crystal  case  functional  remark  result
amorphous SiO2 with 4.1 OH per nm²  MoO2Cl2 adsorbed on a full inhibitor layer of bis(dimethylamino)dimethylsilane (bound by SiMe2(NMe2)2 + H* → SiC4H12N* + C2H7N; 2.1 per nm²), 1.45 nm² cell  r2SCAN+rVV10  not checked against measurements; one patch of a glass that a learned potential made; the slab has a lower form  molecular adsorption energy (negative if bound) -0.91 eV
reduced-density amorphous InGaZnO4 (ρ = 5.24 g cm⁻³)  O atom (bonded to 1 In and 2 Ga; 3.07 Å from the defect) at an O vacancy (charge +2; the missing O was bonded to 2 In and 1 Ga; nearest metals In at 2.4 Å, Ga at 2.5 Å, In at 2.6 Å, Ga at 3.2 Å and In at 3.4 Å)  LAK on r2SCAN geometries  such values missed their lab check; a learned potential made the glass  quadrupole coupling C_Q of ¹⁷O 4.47 MHz